1. orthorhombic KMgBr$_3$ in #62: HSE06 calculated direct gap E$_g$^dir 4.81 eV
2. tetragonal LiBTe$_2$ in #122: HSE06+D3 calculated direct gap E$_g$^dir 1.58 eV, calculated band gap including spin-orbit coupling 1.43 eV, density 5.20 g/cm3, energy above the convex hull of competing phases 171 meV/atom